Computed values

Within PBE, Sc2GaN3 (space group #164) (in the Sc2InN3 lattice) (remark: without LO-TO splitting) is found to have a highest zone-center phonon frequency of 564 cm⁻¹.